Calculated properties

formula; symmetry; system; method; nearest-neighbour distance of W in the bulk, charge state +1 [angstrom]; q_Löwdin(W), bulk, defect charge +1 [e]; Hirshfeld μ(W), bulk site, charge state +1 [μB]
hexagonal SiC; P63mc, No. 186; W replacing Si at an edge-type threading dislocation with an a-type Burgers vector, 4H polytype, b = 1/3⟨11-20⟩, line direction [0001], slip plane (1-100), lowest-energy core found, defect spacing 10.1 Å along the line; DFT (r2SCAN); 1.98; 1.18; 0.67